Simulation summary

crystal & symmetry & functional & remark & result \\
\hline
I4/mcm Zr2Ni(101) on Pm-3m K3OI(100) & - & r2SCAN+rVV10 & this method failed a lab check: work of separation & separation work 1.96 J m-2 \\
cubic Al (100) deposited on orthorhombic Sb$_{2}$Se$_{3}$ (100) & - & r2SCAN+rVV10 & this method failed a lab check: work of separation & separation work 0.792 J m-2 \\
hexagonal ScAl$_{3}$C$_{3}$ (0001) on rhombohedral CuAlO$_{2}$ (11-20) & - & r2SCAN+rVV10 with HSE06 band edges & - & valence band lineup (ScAl$_{3}$C$_{3}$ measured from CuAlO$_{2}$) 2.94 eV; conduction band lineup (ScAl$_{3}$C$_{3}$ measured from CuAlO$_{2}$) 0.178 eV \\
orthorhombic ZrGeTe$_{4}$ (010) on cubic CeO$_{2}$ (110) & - & r2SCAN+rVV10 with HSE06 band edges & - & valence band lineup (ZrGeTe$_{4}$ measured from CeO$_{2}$) 1.76 eV; conduction band lineup (ZrGeTe$_{4}$ measured from CeO$_{2}$) -1.08 eV \\
RuTa/a-ZrO$_{2}$ & - & r2SCAN & a learned potential made the glass; this method failed a lab check: effective work function on HfO₂ & EWF 4.12 eV \\
TiEuO$_{3}$ & Pm-3m & r2SCAN & - & first-step mass gain due to Mg uptake 4.9 % \\
cubic TbZn (100) deposited on hexagonal PtSn (10-10), coincidence cell 3 & - & r2SCAN+rVV10 & - & separation work 2.79 J m-2; shortest nearest-neighbour distance across the interface 2.87 angstrom; work function of TbZn minus that of PtSn -1.47 eV \\
tetragonal BaTiO$_{3}$ (100) on tetragonal BiOI (001) & - & r2SCAN+rVV10 with HSE06 band edges & - & valence band lineup (BaTiO$_{3}$ measured from BiOI) 0.336 eV; conduction band lineup (BaTiO$_{3}$ measured from BiOI) 1.61 eV \\